DFT results

DFT-r2SCAN predicts that a (112)-oriented surface of BaAg₂Ge₂ (I4/mmm) (top layer Ge, then BaAg₂) has an outer atoms move out from slab middle (Ge) of 0.04 Å. DFT-r2SCAN gives a (211̄)-oriented surface of Y₂BiO₅ (P2₁/c) (top layer half a layer of Y, then 2 O (out of YO₂), Bi (out of YBi), 2 O (out of YO₂), O, Bi, Y (out of YO₂), 2 O, Y (out of YBi), Y (out of YO₂), 2 O, O, half a layer of Y and O) an outer atoms move out from slab middle (Y) of -0.22 Å. DFT-r2SCAN gives a (001)-oriented surface of MnP-type RhSi (top layer Si, then Rh) an outer atoms move out from slab middle (Si) of -0.22 Å. DFT-r2SCAN predicts that a (11̄0)-oriented surface of RbSbBrF₃ (P1̄) (top layer F, then Sb) has an outer atoms move out from slab middle (F) of -0.10 Å.